First-principles data

* trigonal Al3Cu2 (P-3m1): DFT-r2SCAN (remark: doubtful: the k-mesh, or the interpolation on it, may be too coarse) DOS within ~0.2 eV of EF 0.236 states/eV per atom
* monoclinic NiFe4 (C2/m): DFT-PBEsol DOS within ~0.2 eV of EF 1.132 states/eV per atom, electron spin polarization in an energy window around EF -12.81 %, maximum spin magnetic moment on a single atom 2.354 μB
* monoclinic CoRuSi2 (P21): DFT-PBEsol DOS within ~0.2 eV of EF 0.562 states/eV per atom, electron spin polarization in an energy window around EF -13.84 %, maximum spin magnetic moment on a single atom 0.603 μB
* PdCo2Si6 (P-3m1): DFT-r2SCAN DOS within ~0.2 eV of EF 0.238 states/eV per atom
* rhombohedral iron dichloride (R-3m): DFT (LDA) DOS within ~0.2 eV of EF 0.839 states/eV per atom, average vF 1.361 10⁵ m/s, electron spin polarization in an energy window around EF -100 %, maximum spin magnetic moment on a single atom 3.481 μB; vs experimental value: ordered moment = 4.4 μB (hexagonal, for Fe, neutron diffraction)
* monoclinic SnMo3Te8 (Pm), two-dimensional (2D) nanosheet, 2L: PBE+D3(BJ) DOS within ~0.2 eV of EF 0.472 states/eV per atom
* monoclinic Ni4WTi (C2/m): DFT-PBE DOS within ~0.2 eV of EF 0.637 states/eV per atom
* cubic AgLi2Ge (Fm-3m): DFT (LDA) DOS within ~0.2 eV of EF 0.291 states/eV per atom, average vF 10.14 10⁵ m/s
* tetragonal Ag2Y (I4/mmm): PBE+SOC DOS within ~0.2 eV of EF 0.394 states/eV per atom, average vF 5.845 10⁵ m/s
* tetragonal TiHfN2 (P4/mmm): DFT-PBEsol DOS within ~0.2 eV of EF 0.374 states/eV per atom, average vF 7.966 10⁵ m/s
* Pt2Mo-type MoNi2 (Immm), (001) surface, 15.2 Å film: DFT-PBE DOS within ~0.2 eV of EF 0.963 states/eV per atom
* orthorhombic Si3CGe2 (Imm2): DFT-PBEsol DOS within ~0.2 eV of EF 0.090 states/eV per atom